Computed values

r²SCAN molecular dynamics predicts that one impact of a neutral 25 eV Ar atom on Si(110):H (1 H on each outermost Si) (θ = 0°, impact point 0.1 Å from the uppermost Si atom, impact parameter 0.91 Å to an H at +1.2 Å and 0.10 Å to an Si at 0 Å relative to the top, T_s = 0 K, at the instant of maximum projectile force) (remark: one trajectory, not a mean) has a net force on the projectile of 32.9 eV/Å, a projectile–Si nearest-neighbor distance of 1.56 Å, a projectile depth below the topmost host atom (negative if above) of -1.31 Å and a kinetic energy carried by the projectile of 7.79 eV.